Calculated properties

crystal & case & method & remark & segregation energy from the same defect in bulk Al3Sc (negative if bound) [eV] \\
\hline
diffusion of the Al vacancy along the coincidence interface of Al3Sc(111) with Ta-terminated WC-type TaN(0001) & commensurate 1:4 interface supercell, rotated 0°, TaN strained -1.6%/-1.6% & r²SCAN & this method missed its lab check; an idealized interface & 0.27 \\
diffusion of the Al self-interstitial along the Σ11 (113)[1-10] symmetric tilt grain boundary in L12 Al3Sc & - & PBEsol & not checked against measurements & -1.48 \\